Computed values

the gas-phase dissociative electron attachment e⁻ + Hf(OMe)3 → Hf(OMe)2⁻ + OCH3 was studied in ωB97M-V//ωB97X-D3(BJ) (remark: not checked against measurements), where its thermochemical threshold energy at 0 K equals 4.61 eV.
the gas-phase dissociative electron attachment e⁻ + RhMeCl2 → RhCl2 + CH3⁻ was studied in B2GP-PLYP-D3(BJ)//ωB97X-D3(BJ) (remark: not checked against measurements; a ground state's spin is unsure), where its thermochemical threshold energy at 0 K equals 2.07 eV.
Within ωB97M-V//ωB97X-D3(BJ), the gas-phase dissociative electron attachment e⁻ + Cu(NEt2) → Cu⁻ + NEt2 (remark: not checked against measurements) is found to have a thermochemical threshold energy at 0 K of 0.88 eV.
the gas-phase ion-pair formation e⁻ + GeCl2(OMe2) → GeCl2⁻ + Me2O⁺ + e⁻ was studied in ωB97M-V//ωB97X-D3(BJ) (remark: not checked against measurements), where its thermochemical threshold energy at 0 K equals 9.00 eV.
the gas-phase dissociative electron attachment e⁻ + GeMe(NMe2) → GeMe + NMe2⁻ was studied in ωB97M-V//ωB97X-D3(BJ) (remark: not checked against measurements), where its thermochemical threshold energy at 0 K equals 2.77 eV.
Within PBE0-D3(BJ)//ωB97X-D3(BJ), the gas-phase dissociative electron attachment e⁻ + AsBr2 → AsBr + Br⁻ (remark: not checked against measurements) is found to have a thermochemical threshold energy at 0 K of -0.59 eV.
I⁻ formation from gaseous CHI by electron-induced ion-pair dissociation, leaving CH⁺ was studied in PBE0-D3(BJ)//ωB97X-D3(BJ) (remark: not checked against measurements; a ground state's spin is unsure), where its thermochemical threshold energy at 0 K equals 10.83 eV.
Within ωB97M-V//ωB97X-D3(BJ), dissociative electron attachment to gas-phase ZnCl yielding Cl⁻ and Zn (remark: not checked against measurements) is found to have a thermochemical threshold energy at 0 K of -1.47 eV.
the gas-phase DEA reaction IrHF + e⁻ → IrF + H⁻ was studied in ωB97M-V//ωB97X-D3(BJ) (remark: not checked against measurements; includes a large, rough spin-orbit shift; a ground state's spin is unsure), where its thermochemical threshold energy at 0 K equals 2.08 eV.
the gas-phase ion-pair formation e⁻ + NbEtF4 → NbF4⁻ + C2H5⁺ + e⁻ was studied in ωB97M-V//ωB97X-D3(BJ) (remark: not checked against measurements), where its thermochemical threshold energy at 0 K equals 8.50 eV.
the gas-phase dissociative ionization e⁻ + GaMe3(AsH3) → GaMe3⁺ + AsH3 + 2 e⁻ was studied in PBE0-D3(BJ)//ωB97X-D3(BJ) (remark: not checked against measurements), where its thermochemical threshold energy at 0 K equals 8.71 eV.
Within PBE0-D3(BJ)//ωB97X-D3(BJ), the gas-phase ion-pair formation e⁻ + SnH(NMe2) → SnH⁺ + NMe2⁻ + e⁻ (remark: not checked against measurements) is found to have a thermochemical threshold energy at 0 K of 9.55 eV.